First-principles data

formula & symmetry & method & net spin moment [μB/atom] \\
\hline
triclinic V$_{4}$MgCu$_{3}$O$_{14}$ & P1 & r²SCAN & 0.0 \\
monoclinic IrHgAg$_{2}$F$_{8}$ & P2/m & r²SCAN & 0.0 \\
rhombohedral TcSc$_{3}$Na$_{4}$O$_{8}$ & R$\bar{3}$m & r²SCAN & 0.0 \\
orthorhombic Sc$_{7}$S & Cmcm & r²SCAN & 0.2 \\
monoclinic RuYO$_{4}$ & P2$_{1}$/c & r²SCAN & 0.0 \\
monoclinic TaAm$_{2}$LuO$_{6}$ & P2$_{1}$/c & r²SCAN & 0.0 \\
tetragonal Co$_{2}$PuSi$_{2}$ & I4/mmm & r²SCAN & 0.0 \\
orthorhombic Co$_{6}$Mn$_{5}$Ge & Immm & r²SCAN & 1.8 \\